| crystal | symmetry | case | method | remark | result |
|---|---|---|---|---|---|
| rock-salt yttrium nitride | - | (1 1 0) surface, 6.9-Å-thick slab | SevenNet-0 (machine-learned potential) | - | surface energy 1.7 J/m² |
| delta′-dititanium nitride | I4_1/amd | phosphorus on the nitrogen site (PN), 1/10 substitution | r2SCAN meta-GGA | doubtful: it includes the strain energy of another functional's geometry | substitution energy 3.7 eV |
| SnSb2Te4 | - | In substituting for Sn in a sheet, 1 in 4 | r²SCAN+rVV10 | - | largest local magnetic moment (spin contribution) 0.149 Bohr magnetons |
| wurtzite gallium nitride | - | (10-10) surface, 11.2-Å-thick slab | DFT (PBE) | - | surface energy 1.6 J/m² |
| cesium iodide (CsI) | - | (001)-oriented film, approximately 12 Å thick | PBE+D3 | - | theoretical direct band gap 3.891 eV |
| ordered WS1.75Se0.25 | Pm | neutral antisite selenium on the sulfur sublattice (SeS) (site 5 of 7), relative to the pure elements, supercell of 24 atoms | DFT-LDA | doubtful: it includes the strain energy of another functional's geometry | defect formation energy 0.7 eV |
| AlIn3N4 | P-43m | - | DFT (PBEsol) | - | maximum phonon frequency at Γ (simulation cell) 631.9 1/cm; excess enthalpy over a mechanical mixture of F-43m AlN and F-43m InN 32.84 meV atom⁻¹ |
| zirconium nitride (ZrN) | P6_3/mmc | neutral zirconium vacancy (VZr), 36-atom supercell | r2SCAN meta-GGA | - | mean density of states in a window of roughly ±0.4 eV centred on E_F 0.266 states/eV per atom |